First-principles data

HSE run on tetragonal rutile tin dioxide, ruthenium at the tin position, charge +1, spin 3/2, about D2h symmetry, nucleus: Ru with 6 O at 1.95 to 1.98 Å, part of the defect and with the most spin (remark: not checked against measurements) finished: e²Qq/h for ¹⁰¹Ru = 49.3 MHz, electric field gradient asymmetry parameter = 0.35